Computed values

## W vacancy near the interface of amorphous HfO₂ on monolayer WS₂, 3.1 Å into the monolayer WS2 from interface 2, at a site bonded to 6 S
TASK results
remark: one site in one model; includes a wider rearrangement of the stack; not converged with the cell's size; the same calculation in HSE06 missed its lab check
transition level above valence band of monolayer WS2 (+3/+2): 0.12 eV